## MgO in Fm-3m, aluminum incorporated on the magnesium sublattice paired with a vacancy on the magnesium sublattice (AlMg–VMg), charge +1, spin 1, about C2v symmetry, nucleus: Mg with 6 O at 2.01 to 2.23 Å, 2.23 Å from the atom with the most spin, mean of 2 alike
HSE results
remark: the isotropic part lacks core polarization
isotropic ²⁵Mg hyperfine coupling a: 2.79 MHz
axial ²⁵Mg hyperfine coupling b (A∥ = a + 2b): -0.43 MHz